Calculated properties

reaction Cu(CF3C(O)CC(CF3)O)(hfac)* → Cu(hfac)* + CF3C(O)CC(CF3)O* on Cu(111), hfac: hexafluoroacetylacetonate / rev-vdW-DF2 (remark: the saddle has no imaginary mode on a rigid slab) / Cu-C distance in the transition state (breaking bond): 2.75 Å / net Bader charge on the adsorbate in the transition state: -1.27 e / zero-point correction to the forward barrier: 0.01 eV
hafnium(IV) oxide (#29), C incorporated on the O sublattice (C_O), charge +1, spin 1/2, on the O site with 4 Hf at a mean 2.18 Å, about C1 symmetry, nucleus: O with 1 C at 1.44 Å and 4 Hf at 2.13 to 2.74 Å, 1.44 Å from the atom with the most spin / HSE (remark: the electron may be partly the host's own) / isotropic ¹⁷O hyperfine coupling a: -11.9 MHz / axial ¹⁷O hyperfine coupling b (A∥ = a + 2b): -18.2 MHz / quadrupole coupling eQVzz/h of ¹⁷O: -7.97 MHz / field-gradient asymmetry η: 0.13 / net spin on the atom (in its Voronoi cell): 0.101 electrons / net s spin on the atom (in its PAW sphere): 0.002 electrons
amorphous Si2N2O with one added Ga atom, +1 charge state, average over supercells / PBEsol on r2SCAN geometries (remark: not checked against measurements; a learned potential made the glass; the guest binds to a flaw of the glass in some cells) / barrier to migrate 10 Å from its lowest site: 2.62 eV
intermediate of the gas-phase ligand exchange Co(tmeda)Cl2 + BH3 → CoH(tmeda)Cl + BH2Cl, quartet, with both the old and the new bonds; tmeda: tetramethylethylenediamine / ωB97X-D3(BJ) / Co-Cl distance (bond that the reaction breaks): 2.33 Å / Co-Cl Mayer bond order (bond that the reaction breaks): 0.56 / B-H distance (bond that the reaction breaks): 1.25 Å / B-H Mayer bond order (bond that the reaction breaks): 0.72 / Co-H distance (bond that the reaction forms): 1.88 Å / Co-H Mayer bond order (bond that the reaction forms): 0.23
the reactant complex of the gas-phase abstraction Ti(N(CH3)2)3Cp + H → Ti(CH3NCH2)(N(CH3)2)2Cp + H2, doublet / r2SCAN-D4//ωB97X-D3(BJ) (remark: not checked against measurements) / enthalpy at 298 K relative to the separated reactants: -1.6 kJ/mol
a free-standing (11-20) film of 10 cation layers cut from wurtzite (P63mc) ZnO, with 1 NH3 taken up on each face per 29 Å² cell / r2SCAN+rVV10 (remark: not checked against measurements) / mean bond length of NH3 bound to 1 cation (at the surface): 2.05 Å / mean Bader charge of NH3 bound to 1 cation (at the surface): 0.09 e / mean bond length of O bound to 3 cations (at the surface): 1.92 Å / mean Bader charge of O bound to 3 cations (at the surface): -1.25 e
pristine monoclinic ZrO2(-111), surface Zr atom (bonded to 6 O, and to N of the adsorbate; 1.0 Å below the adsorbate-free surface's top heavy atom) beside intact adsorbed SiMe2(NMe2)2, surface concentration Γ = 0.75 nm⁻² / PBEsol ΔSCF on r2SCAN+rVV10 geometries (remark: its lab check passed, but had no case like this; its calibration, in a metal, may not carry over; less sure for a transition metal in a compound) / core-level Zr 3d5/2 binding energy (from the vacuum level of the adsorbate-free surface, calibrated to one measured line): 186.56 eV
antiparallel bilayer HfS2 sliding from AbC AcB to AbC BaC stacking, under 2 GPa of vertical compressive stress, atomic planes lettered upward, capitals mark anions / r2SCAN+rVV10 (remark: not checked against measurements) / 2D elastic constant C11 of one layer: 90.8 N/m / 2D elastic constant C12 of one layer: 16.0 N/m
reaction [Pb(H2O)6]²⁺ + NH2OH ⇌ [Pb(NH2OH)(H2O)5]²⁺ + H2O in aqueous solution, ligand, in any protonation state: hydroxylamine / DLPNO-CCSD(T)/CBS//B3LYP-D4 plus ωB97M-V/SMD solvation with no outer waters (remark: the same calculation in ωB97M-V/SMD missed its lab check; the method's mean absolute error on like measurements is 9.5 log units) / log10 of the binding constant at 25 °C: 0.7
non-crystalline TiO2 with 4.1 surface OH groups per square nanometer, reaction O-H* + MoO2Cl2 → O-MoO2Cl* + HCl at a full inhibitor layer of bis(dimethylamino)dimethylsilane (bound by SiMe2(NMe2)2 + H* → SiC4H12N* + C2H7N; 2.0 per nm²), surface cell area 1.46 nm², p = 10 Pa / transition-state theory on optB88-vdW//r2SCAN+rVV10 (remark: not checked against measurements; one patch of a glass that a learned potential made; with estimated vibrations) / Arrhenius activation energy of the reaction from the adsorbed state (400 °C): 1.21 eV / log10 of the rate constant of the reaction from the adsorbed state in s⁻¹ (400 °C): 4.2 / log10 of the reverse rate constant in s⁻¹ (400 °C): 9.9 / log10 of the rate constant of desorption of the gaseous product in s⁻¹ (400 °C): 13.1 / log10 of the reaction probability per collision (400 °C): -4.2
initially bare Al(100), after adsorbing 18.9 F per nm², removal of one surface atom as AlF(g), 1.27 nm² cell / r2SCAN+rVV10 (remark: not checked against measurements; a rebuilt layer, which a real surface needn't reach; an upper bound) / removal energy (at the easiest site found, with any ligands taken from the surface): 2.38 eV
In2O3 (amorphous), O atom (of those within 4 Å) whose 1s level changes most at an O vacancy (charge 0) / r2SCAN with a full core hole (remark: such values missed their lab check; a learned potential made the glass; most sites may ionize in a larger cell; some sites aren't minima in HSE06; some sites include a lasting rearrangement of the glass) / onset of the O K-edge absorption (where the cross-section reaches 0.25 Mb, with 1 eV broadening, calibrated to ZnO's measured peak, mean over 12 sites): 531.03 eV / onset of the O K-edge absorption (where the cross-section reaches 0.25 Mb, with 1 eV broadening, calibrated to ZnO's measured peak, lowest of 12 sites): 530.33 eV / onset of the O K-edge absorption (where the cross-section reaches 0.25 Mb, with 1 eV broadening, calibrated to ZnO's measured peak, highest of 12 sites): 531.53 eV / scatter (1σ) of the onset of the O K-edge absorption (over 12 sites): 0.34 eV / onset of the O K-edge absorption (where the cross-section reaches 0.25 Mb, with 1 eV broadening, calibrated to ZnO's measured peak, mean over the 5 sites where it's bonded to 3 In): 530.89 eV / onset of the O K-edge absorption (where the cross-section reaches 0.25 Mb, with 1 eV broadening, calibrated to ZnO's measured peak, mean over the 7 sites where it's bonded to 4 In): 531.13 eV
theta-aluminum(III) oxide, Mg incorporated on the Al sublattice (Mg_Al), minimum-energy configuration at every charge state / DD-r2SCAN (remark: not checked against measurements) / lowest principal value of the elastic dipole (positive if it expands the crystal) (charge -1, Fermi level at the valence band top): 6.0 eV / middle principal value of the elastic dipole (positive if it expands the crystal) (charge -1, Fermi level at the valence band top): 6.4 eV / highest principal value of the elastic dipole (positive if it expands the crystal) (charge -1, Fermi level at the valence band top): 8.7 eV
otherwise H-covered Si(001)-2×1, with one Ga atom just under the site, reaction SiH2Cl2(g) → SiH2Cl* + Cl* (dissociative adsorption) at the two atoms of one dimer (bare Si and bare Si), 2.36 nm² cell / RPBE//r2SCAN+rVV10 (remark: not checked against measurements) / adsorption energy before reaction (negative if bound): 0.24 eV / reaction energy (from the separated reactants to the product): -1.10 eV
low-cristobalite SiO2(101) with 4.9 single silanol groups per square nanometre, reaction O-AlMe(OiPr)* → O-AlHMe* + Me2C=O (β-hydride elimination; following O-H* + AlMe2(OiPr) → O-AlMe(OiPr)* + CH4; the grafted Al is bonded to one O and one OH of the surface), lateral cell area of 1.63 nm² / transition-state theory on ωB97M-V//r2SCAN+rVV10 with a CCSD(T) cluster correction (remark: not checked against measurements; a higher saddle may lie on the way; the products lie above the transition state) / log10 of the rate constant of crossing the barrier in s⁻¹ (100 °C): -19.9 / log10 of the rate constant of crossing the barrier in s⁻¹ (200 °C): -12.8 / log10 of the rate constant of crossing the barrier in s⁻¹ (300 °C): -8.2 / log10 of the rate constant of crossing the barrier in s⁻¹ (400 °C): -4.9
the reaction cymene* + O* → cyclo[C(C(CH3)2)CHCHC(CH3)CHCH]* + OH* on Ru(10-11), cymene: p-cymene / optB88-vdW//rev-vdW-DF2 (remark: the same calculation in rev-vdW-DF2 missed its lab check; the barrier may be too low, as DFT didn't follow the whole path) / activation barrier from the separately adsorbed reactants: 1.25 eV